Simulation summary

Within r2SCAN+rVV10, tetragonal Rh₂InH₂ in I4/mmm is found to have a formation energy of -0.23 eV/atom.
the monoclinic Ta₂Nb₃C₄ (31-2) surface in C2/m was studied in r²SCAN, where its surface energy equals 1.92 J/m2.
triclinic VO[BO₂(OH)₂] in P-1 was studied in r2SCAN+U+rVV10, where its bulk modulus equals 40 GPa.
the orthorhombic GeF₂ (001) surface in P2₁2₁2₁ was studied in r2SCAN+rVV10, where its surface energy equals 0.28 J/m2.
Within HSEsol, Ag4MgCd8In3Se15I in Pm is found to have a computed band gap of 1.22 eV.
orthorhombic LaOS in Cmce was studied in r²SCAN, where its formation energy equals -2.90 eV/atom.
Within r2SCAN+rVV10, orthorhombic ordered Rb₂Se₀.₅S₂.₅ in Pmc2₁ is found to have a volume of 29.9 Å³/atom.
Within r²SCAN, tetragonal AgMg₄V₃O₁₂ in I-42d is found to have a computed band gap of 2.44 eV.